Computed values

[DFT-HSE06] GeOCl2 (space group Pna21, No. 33): calculated energy gap = 5.89 eV
[DFT-r2SCAN] AgPd4La(010) surface (space group Cmmm, No. 65): surface energy per unit area = 1.34 J/m^2
[DFT-r2SCAN] CuAgBaSiTe4 (space group P31, No. 144): E_form = -0.63 eV per atom
[QSGW with the vertex] Li2GeSe3 (space group Imm2, No. 44): quasiparticle band gap from QSGW including vertex corrections = 2.34 eV, minimum direct band gap from QSGW with vertex corrections = 2.42 eV